DFT results

H in an interstitial site at the commensurate RuAl(110)/TiN(111) interface with N termination on the TiN side, solute coverage 1 atom per 1.64 nm², 13:21 coincidence cell, 11.3° rotation, TiN strained 1.7% and -1.2% by r²SCAN (remark: this method missed its lab check; an idealized interface, with no sites tried inside the TiN; the host has moments that may be an artifact) -> Rice-Wang embrittlement energy per solute atom, signed negative for embrittlers and positive for cohesion enhancers, solute ending up on the TiN fracture surface -1.43 eV, areal change in work of separation caused by the solute (negative if embrittling), solute on the TiN fracture surface -0.14 J m-2
oxidation of the Ge–H bond in the germanium cluster model GeH(GeH₃)₂-H by HO₂⁻ in water, 1 further explicit water, etchant at 1 mol/L, one-step oxidation by r²SCAN-D4/SMD//B3LYP-D4 (remark: this method missed its lab check; with so few waters the separated reactants lie too high, so the etchant seems too reactive) -> G_rel of the reactant complex (RC) at 25 °C, with the infinitely separated reactants set to zero 28.7 kJ/mol, G(TS) − G(separated reactants) at 25 °C for forming Ge-O and H-O while breaking Ge-H and O-O 78.7 kJ/mol, ΔG(separated reactants → product complex) at 25 °C -339.1 kJ/mol
amorphous In2O3, In atom (bonded to 5 O at 2.09 to 2.19 Å), defect-free, quenched sample 2 by r²SCAN (remark: such values missed their lab check, which had only other elements; a learned potential made the glass; the sign means little, as η is near 1) -> C_Q(¹¹⁵In) -147 MHz, EFG asymmetry parameter η 0.96
ionizing electron collision that splits a free GeN molecule to give N + Ge⁺ + 2e, parent molecule: germanium mononitride by B2GP-PLYP-D3(BJ)//ωB97X-D3(BJ) (remark: not checked against measurements; spin-contaminated) -> 0 K thermochemical limit for the reaction 11.03 eV